{"formula": "adsorbed SiI on Si-terminated TaSi₂(10-12)", "xc": "rev-vdW-DF2", "adsorbate net charge from Bader charge analysis [e]": -0.33, "adsorption-induced work function change at a coverage of one adsorbate per 1.53 nm² [eV]": 0.05, "harmonic ν_max of the adsorbate [1/cm]": 394}
{"formula": "MoO₂Cl₂ on Si(111) whose top Si atoms each carry one Cl", "case": "not dissociated, surface concentration 0.87E14 cm-2", "xc": "r²SCAN+rVV10", "Q_Bader(adsorbate), net [e]": 0.00, "adsorption-induced vacuum level shift [eV]": 0.18}